Computed values

- alpha-Al2O3 (No. 167), La replacing Al adjacent to C replacing Al, charge 0, spin 1/2, about C1 symmetry, nucleus: O with 3 Al at 1.79 to 1.84 Å, 2.45 Å from the atom with the most spin: HSE06 atomic p spin population ρp (PAW sphere) 0.024 electrons
- HfO2 (Pca21), interstitial O next to interstitial O, charge -1, spin 1/2, about C1 symmetry, nucleus: O with 1 O at 2.01 Å and 3 Hf at 2.05 to 2.29 Å, part of the defect, 2.01 Å from the atom with the most spin: HSE06 (remark: this charge is never the stable one; the electron may be partly the host's own) atomic p spin population ρp (PAW sphere) 0.319 electrons